Computed values

Compound & Space group & System & Method & Remark & Result \\
\hline
Lu$_{4}$Cu$_{4}$Mn$_{3}$FeSc$_{4}$O$_{20}$ & Cm & - & r2SCAN+U & - & heat of formation -2.8 eV/atom \\
Sr$_{3}$GaO$_{2}$ & P2$_{1}$/m & - & r2SCAN & - & heat of formation -2.0 eV/atom \\
Ba$_{3}$Zn$_{3}$N$_{4}$ & P1 & non-spin-polarized & r2SCAN & - & calculated E$_{g}$ 1.2 eV \\
ZrCoPd$_{2}$ & P3m1 & - & r2SCAN & the magnetic order is undecided & total magnetic moment per atom 0.2 μB/atom \\
Hf2Ag3B3 & Cmcm & - & r2SCAN & - & heat of formation -0.6 eV/atom \\
ReFe$_{16}$Al$_{34}$ & I4/m & - & r2SCAN & - & total magnetic moment per atom 0.0 μB/atom \\
MgBe$_{3}$O$_{4}$ & Pmn2$_{1}$ & - & HSE06 & - & calculated E$_{g}$ 7.8 eV \\
Ti$_{4}$FeC$_{3}$ & Pmma & - & r2SCAN & - & modulus of rigidity (G) 97 GPa; Young's modulus 242 GPa \\
CoAgAs & Pnma & - & r2SCAN+rVV10 & - & mass per unit volume 9.04 g/cm^3; energy above the convex hull of competing phases 213 meV per atom; cohesive energy E$_{c}$ 3.68 eV/atom; DOS at E$_{F}$ 0.34 per eV per atom \\
W$_{2}$RuSi$_{3}$ & P2$_{1}$ & - & r2SCAN & - & heat of formation -0.3 eV/atom \\
Ba$_{2}$NiRuTe$_{6}$ & P2$_{1}$/c & - & r2SCAN & - & total magnetic moment per atom 0.0 μB/atom \\
VCrH$_{4}$ & P4/mmm & - & r2SCAN & - & mass per unit volume 4.62 g/cm^3; energy above the convex hull of competing phases -18 meV per atom; cohesive energy E$_{c}$ 3.08 eV/atom; DOS at E$_{F}$ 0.23 per eV per atom \\
InZr3N5 & P-1 & - & r2SCAN & - & heat of formation -1.4 eV/atom \\
CaSeO$_{4}$ (calcium selenate) & Ima2 & - & r2SCAN & - & calculated smallest direct gap 3.10 eV \\
Li$_{7}$O$_{3}$ & Pmmn & - & r2SCAN & - & heat of formation -1.8 eV/atom \\
LaAl$_{4}$Si$_{3}$ & P$\bar{6}$m2 & - & r2SCAN & - & mass per unit volume 3.57 g/cm^3; energy above the convex hull of competing phases 193 meV per atom; cohesive energy E$_{c}$ 4.13 eV/atom; DOS at E$_{F}$ 0.30 per eV per atom \\